Simulation summary

| Crystal | Space group | Case | Method | Theoretical band gap [eV] | experimental value |
|---|---|---|---|---|---|
| ordered In$_{0.5}$Al$_{0.5}$N | P3m1 | -4.5% uniaxial strain along [0001] | GW (G0W0@PBE) | 2.17 | In0.5Al0.5N (alloy, wurtzite, P63mc): optical gap = 2.56 eV (film, sputtered on sapphire, degenerate n-type 10^20-10^21 cm-3, Burstein-Moss shifted) |